Simulation summary

AgCuO in Cmcm, No. 63 by SevenNet-0 (machine-learned potential) (remark: doubtful: it relaxed to a cell whose proportions differ from the given one's by over 8%) → E_form -0.2 eV/atom
ordered AlP0.5Sb0.5 in P3m1, No. 156 by DFT (PBEsol) → E_form -0.3 eV/atom